orthorhombic Sc$_2$Ni$_5$Cu$_5$ (Pmmm), Ti$_\text{Sc}$ (next to 10 Cu and 8 Ni), 1 in 4 by SCAN+rVV10 => DOS near E$_F$ (about ±0.4 eV) 0.781 states/eV per atom